First-principles data

tetragonal Co2FeNi (P4/mmm) by DFT (PBE) -> E_form -0.03 eV per atom